Simulation summary

## Hf2ZrZn (space group P2/m)
r²SCAN results
interband ε2 (3 eV): 18
interband ε2 (5 eV): 6.7

## VCrB (space group Cmcm)
r²SCAN results
interband ε2 (0.5 eV): 48
interband ε2 (0.75 eV): 26
interband ε2 (1 eV): 31
interband ε2 (1.25 eV): 37
interband ε2 (1.5 eV): 34
interband ε2 (2 eV): 34